T-phase (P4mm) BaTiO3 (001) layer between two grounded Pt (001) contacts, 17 cation planes, TiO2-terminated, fcc Pt strained to the film, abrupt single-domain model, Al in place of all the outermost cations at the top interface, polarized toward the top interface by PBEsol on r2SCAN+rVV10 geometries (remark: not checked against measurements; carriers spilled into the film in r2SCAN+rVV10, so barriers and fields reflect a pinned band edge, not the interface; carriers spilled into the film in r2SCAN+rVV10, so barriers and fields reflect a pinned band edge, not the interface in the reference capacitor) → shift in the top-electrode electron injection barrier, referenced to the stoichiometric interface 0.04 eV
(001)-oriented polar orthorhombic Hf0.5Zr0.5O2 (space group Pca2_1) between short-circuited tantalum-terminated TaN(111) electrodes, 8 cation planes thick, ordered alloy, rock-salt TaN strained to fit the film, abrupt single-domain model, polarization counted from cubic fluorite, with 1/2 O added and 1/2 H added for each outermost cation at its top interface, polarized toward the top interface by r2SCAN+rVV10 (remark: not checked against measurements; an electrode reconstructed; an electrode reconstructed in the reference capacitor) → shift in the top-electrode electron injection barrier, referenced to the stoichiometric interface -0.53 eV
(001)-oriented polar orthorhombic Hf0.5Zr0.5O2 (space group Pca2_1) between short-circuited nitrogen-terminated TiN(111) electrodes, 8 cation planes thick, ordered alloy, rock-salt TiN strained to fit the film, abrupt single-domain model, polarization counted from cubic fluorite, with 1 O removed for each outermost cation at its top interface, polarized toward the top interface by r2SCAN+rVV10 (remark: not checked against measurements; an electrode reconstructed; an electrode reconstructed in the reference capacitor) → shift in the top-electrode electron injection barrier, referenced to the stoichiometric interface -3.70 eV
ferroelectric Pca2_1 ZrO2(111) film sandwiched between Ru(0001) electrodes under short-circuit conditions, 6 cation planes thick, hcp Ru strained to fit the film, abrupt single-domain model, polarization counted from cubic fluorite, with 1 O added for each outermost cation at its top interface, polarized toward the top interface by LDA on r2SCAN+rVV10 geometries (remark: not checked against measurements) → shift in the top-electrode electron injection barrier, referenced to the stoichiometric interface 0.25 eV
(001)-oriented polar orthorhombic ZrO2 (space group Pca2_1) between short-circuited titanium-terminated TiN(111) electrodes, 8 cation planes thick, rock-salt TiN strained to fit the film, abrupt single-domain model, polarization counted from cubic fluorite, with 1/2 H added for each outermost cation at its top interface, polarized toward the top interface by LDA on r2SCAN+rVV10 geometries (remark: not checked against measurements; a band edge is near the Fermi level in r2SCAN+rVV10, so carriers may spill into the film in the reference capacitor; electrons in the film probably pin an interface's barrier in the reference capacitor) → shift in the top-electrode electron injection barrier, referenced to the stoichiometric interface 0.24 eV
short-circuited CoSi2/o-Hf0.5Zr0.5O2/CoSi2 heterostructure (polar Pca2_1 phase, Si-terminated electrodes, all layers (001)-oriented), 8 cation planes thick, ordered alloy, fluorite-type CoSi2 strained to fit the film, abrupt single-domain model, polarization counted from cubic fluorite, with 1/2 N added for each outermost cation at its top interface, polarized toward the top interface by PBEsol on r2SCAN+rVV10 geometries (remark: not checked against measurements; the electrode is strained by up to 5.1%) → shift in the top-electrode electron injection barrier, referenced to the stoichiometric interface -0.47 eV
ferroelectric Pca2_1 Hf0.5Zr0.5O2(001) film sandwiched between Mo(110) electrodes under short-circuit conditions, 8 cation layers thick, ordered alloy, bcc Mo strained to match the film, abrupt single-domain model, polarization referenced to cubic fluorite, top interface with all outermost cations replaced by La and 1/2 O removed per outermost cation, polarization pointing toward that interface by RPBE on r2SCAN+rVV10 geometries (remark: not checked against measurements) → shift in the top-electrode electron injection barrier, referenced to the stoichiometric interface 0.03 eV
(0001)-oriented wurtzite AlN between shorted (111)-oriented platinum electrodes, 8 cation planes thick, fcc Pt strained to fit the film, abrupt single-domain model, with 1/3 N removed for each outermost cation at its top interface, polarized away from the top interface by RPBE on r2SCAN+rVV10 geometries (remark: not checked against measurements; an electrode reconstructed; an electrode reconstructed in the reference capacitor) → shift in the top-electrode electron injection barrier, referenced to the stoichiometric interface -0.54 eV